DFT results

Compound, Symmetry, Method, Result
LiOsO₄, "C2/m, no. 12", r2SCAN, density 6.70 g/cm³; energy above competing phases 61 meV/atom; cohesive energy 4.83 eV/atom
Ba₂IrNbO₆, "Fm3̄m, no. 225", HSE06, computed least direct gap 2.96 eV